Calculated properties

amorphous 69.3SnO2·20.3In2O3·10.5Al2O3 by r²SCAN (remark: a learned potential made the glass) → total dielectric constant (electronic + ionic) 14.306
glassy Si₃₂.₂Sr₁.₇O₆₆.₁ by r²SCAN (remark: a learned potential made the glass) → total dielectric constant (electronic + ionic) 4.305
glassy Al₂₂.₆Si₇.₈Ti₆.₇O₆₂.₉ by r²SCAN (remark: a learned potential made the glass) → total dielectric constant (electronic + ionic) 8.679
glassy Ti₂₈.₇Te₄.₇O₆₆.₇ by r²SCAN (remark: a learned potential made the glass) → total dielectric constant (electronic + ionic) 27.747
glassy silicon-tellurium-sulfur (31 at.% Si, 51 at.% Te and 18 at.% S) by r²SCAN (remark: a learned potential made the glass) → total dielectric constant (electronic + ionic) 9.014
glassy Ba₁₃.₃Hf₁₂.₃Ta₁₀.₅O₆₄ by r²SCAN (remark: a learned potential made the glass) → total dielectric constant (electronic + ionic) 15.548
amorphous Al34Ta34Hf32 oxide by r²SCAN (remark: a learned potential made the glass) → total dielectric constant (electronic + ionic) 14.564
glassy Si₃₁.₅B₈.₄O₂₉.₅N₃₀.₇ by r²SCAN (remark: a learned potential made the glass) → total dielectric constant (electronic + ionic) 5.968
glassy Si₂₀.₃Ba₆.₂P₅.₅Ge₂.₄O₆₅.₅ by r²SCAN (remark: a learned potential made the glass) → total dielectric constant (electronic + ionic) 6.542
amorphous In35Zn27Sn26Hf12 oxide by r²SCAN (remark: a learned potential made the glass) → total dielectric constant (electronic + ionic) 16.224
glassy germanium-antimony-tellurium-sulfur (19 at.% Ge, 20 at.% Sb, 16 at.% Te and 45 at.% S) by r²SCAN (remark: a learned potential made the glass) → total dielectric constant (electronic + ionic) 14.890
glassy Si₃₅.₇Ca₅.₈O₂₁.₁N₃₇.₄ by r²SCAN (remark: a learned potential made the glass) → total dielectric constant (electronic + ionic) 8.993
glassy Zr₁₉.₉La₁₂.₈Hf₂.₈O₆₄.₅ by r²SCAN (remark: a learned potential made the glass) → total dielectric constant (electronic + ionic) 22.963
amorphous 60.7SiO2·34.6GeO2·4.7B2O3 by r²SCAN (remark: a learned potential made the glass) → total dielectric constant (electronic + ionic) 4.261
glassy germanium-tellurium-selenium (18 at.% Ge, 32 at.% Te and 50 at.% Se) by r²SCAN+rVV10 (remark: a learned potential made the glass) → static dielectric constant (electronic + ionic) 14.8
glassy La₂₄.₄Hf₈Sr₇.₆O₆₀.₁ by r²SCAN (remark: a learned potential made the glass) → total dielectric constant (electronic + ionic) 24.017
glassy In₁₉.₆Zn₁₀.₄Sn₁₀O₅₉.₉ by r²SCAN (remark: a learned potential made the glass) → total dielectric constant (electronic + ionic) 14.877
amorphous Ga43Sn40Zn17 oxide by r²SCAN (remark: a learned potential made the glass) → total dielectric constant (electronic + ionic) 13.880
glassy Zn₃₅.₁Zr₅.₉Ge₄.₁O₅₅ by r²SCAN (remark: a learned potential made the glass) → total dielectric constant (electronic + ionic) 14.883
glassy Al₂₉.₄Hf₈.₈O₆₁.₈ by r²SCAN (remark: a learned potential made the glass) → total dielectric constant (electronic + ionic) 11.799
glassy In₁₂.₈Sn₁₂.₄Si₁₀.₃O₆₄.₅ by r²SCAN (remark: a learned potential made the glass) → total dielectric constant (electronic + ionic) 11.573
amorphous Sb33In11Se56 by r²SCAN (remark: a learned potential made the glass) → total dielectric constant (electronic + ionic) 34.983
glassy SiC:H (38 at.% Si, 40 at.% C and 22 at.% H, 1.914 g/cm3) by r²SCAN (remark: a learned potential made the glass) → total dielectric constant (electronic + ionic) 7.346
amorphous Si94Al6 oxide by r²SCAN (remark: a learned potential made the glass) → total dielectric constant (electronic + ionic) 3.977